DFT results

monoclinic K₂Ac₂NpS₆ in C2/m, 237Np Mössbauer spectroscopy by r2SCAN+rVV10 => Np isomer shift δ (vs. NpAl₂) -3 mm/s
rhombohedral K₄Np₃S₈ in R3̄m, 237Np Mössbauer spectroscopy by r2SCAN+rVV10 => Np isomer shift δ (vs. NpAl₂) -2 mm/s
trigonal CsNp(PO₄)₂ in P3̄, 237Np Mössbauer spectroscopy by DFT-r2SCAN => Np isomer shift δ (vs. NpAl₂) -36 mm/s
monoclinic GdNpCl₆ in C2, 237Np Mössbauer spectroscopy by r2SCAN+rVV10 => Np isomer shift δ (vs. NpAl₂) 29 mm/s